Simulation summary

r2SCAN+rVV10 predicts that the band of the antisymmetric deformation of SiH3 bonded to Si (2 modes per cell) at the reacting site after the step SiH3CH3(g) → SiH3* + CH3* (at two bonded surface atoms (bare Si and bare Si)) on otherwise H-covered Si(110) (1.3 nm² cell) (remark: the product may have lower forms) has a lowest harmonic normal-mode frequency within the band of 936 cm⁻¹ and a harmonic vibrational frequency of the band's highest mode of 941 cm⁻¹.

r2SCAN+rVV10 predicts that the band of the antisymmetric stretch of H bonded to Mo and Si (mixed with the symmetric stretch of H bonded to Mo and Si; 2 modes per cell) at the reacting site before the step Cl* + SiH3* → SiH3Cl (earlier: SiH3Cl dissociates at its bond to Cl) on pristine Mo(110) (in-plane cell area of 1.1 nm²) (remark: such values missed their lab check in r2SCAN+rVV10) has a lowest harmonic normal-mode frequency within the band of 1045 cm⁻¹ and a harmonic vibrational frequency of the band's highest mode of 1066 cm⁻¹.